Calculated properties

α-quartz SiO2(0001) surface with 9.7 geminal OH groups per nm², etch step (*O)SiF3 + CH3F(g) → *OCH3 + SiF4(g) (CH3F breaking the last Si-O back bond; once the site has reacted with 1 HF), simulation box with 1.44 nm² in-plane area; HSE06-D3(BJ)//r2SCAN+rVV10 (remark: r2SCAN+rVV10 missed its lab check on barriers; other bonds change too); activation barrier (from the adsorbed state): 4.34 eV; transition-state energy (relative to the separated reactants): 3.99 eV; reverse barrier (from the adsorbed products): 3.89 eV
H-terminated Ge(110) (one H per surface Ge atom), etch step (*Ge)(*GeH)2GeH → the surface without it + GeH2(g) (GeH2 leaving, with its neighbour's H), simulation box with 1.36 nm² in-plane area; rev-vdW-DF2//r2SCAN+rVV10 (remark: r2SCAN+rVV10 missed its lab check on barriers; for the first to leave a perfect terrace; the products lie above the transition state; the saddle covers only part of the step); activation barrier: 2.28 eV; overall barrier (largest rise from any state to a later one, desorption included): 3.90 eV
otherwise H-covered Si(001)-2×1 with rebonded SB steps, reaction BCl3(g) → BCl2* + Cl* (dissociative adsorption) at the two atoms of the upper terrace's last dimer (bare Si and bare Si), 4.73 nm² cell; HSE06-D3(BJ)//r2SCAN+rVV10 (remark: r2SCAN+rVV10 missed its lab check on barriers; a bare dimer is flat rather than buckled in some state; a barrierless path may exist); activation barrier (from the adsorbed state): -0.01 eV; transition-state energy (relative to the separated reactants): -0.43 eV; reverse barrier: 2.00 eV; overall barrier (largest rise from any state to a later one): 0.00 eV
alpha-Al2O3 (0001) after chlorination, with 5.1 singly coordinated Cl and 5.1 bridging OH per nm², etch step *AlCl + HCl(g) → *AlCl-Cl + H (on 1 O) (HCl splitting its H-Cl bond), simulation box with 1.37 nm² in-plane area; RPBE//r2SCAN+rVV10 (remark: not checked against measurements; a lower path may exist); activation barrier (from the adsorbed state): 0.87 eV; transition-state energy (relative to the separated reactants): 1.26 eV; reverse barrier: 0.55 eV; overall barrier (largest rise from any state to a later one): 1.26 eV
β-Si3N4(10-10) with 4.5 NH2 and 4.5 NH per nm², etch step (*N)3Si(NH2) + HF(g) + H2O(g) → (*N)3SiF + H2O(g) + NH3(g) (HF replacing NH2, with H2O as the proton's relay), 1.32 nm² cell; RPBE//r2SCAN+rVV10 (remark: r2SCAN+rVV10 missed its lab check on barriers; a proton is already shared or passed in the adsorbed state); activation barrier (from the adsorbed state): 0.95 eV
non-crystalline HfO2 with 6.7 F atoms per square nanometre, etch step *HfF4 + HCl(g) → *HfF4-Cl + H (on 1 O), where Cl is shared with Hf (HCl splitting its H-Cl bond), initial first coordination shell of one Hf: O at 1.96, 2.03, 2.03 Å and F at 2.16, 2.18, 2.25, 2.43 Å, in-plane cell area 1.19 nm²; ωB97M-V//r2SCAN+rVV10 (remark: not checked against measurements; a barrierless path may exist; a higher saddle may lie on the way; one patch of a glass that a learned potential made; one site of one small amorphous model; the saddle covers only a later part of the step; the saddle may be that of another motion; the surface is metastable, as it has a lower form); activation barrier (from the start of the path): 0.50 eV; transition-state energy (relative to the separated reactants): -0.58 eV